crystal  space group  system  functional  remark  result
Hg5SeTe4  I-4  -  DFT (PBEsol)  -  V/N 33.4 Å3/atom
ZrPdSb  Pnma  -  mBEEF  doubtful: it includes the strain energy of another functional's geometry  ΔH_f -0.92 eV atom⁻¹
Y2InAlN4  Pm  -  hybrid DFT (HSE06)  -  calculated widest gap in the density of states around E_F 2.039 eV; calculated energy of the lowest unoccupied state relative to the highest occupied state 2.039 eV
AlPtLi2  F-43m  neutral lithium-on-platinum antisite defect, 64 atoms/cell  DFT (r2SCAN)  -  mean radial shift ⟨Δr⟩ of the defect's first neighbours (negative if inward) 0.102 Å; maximum host-atom displacement 0.197 Å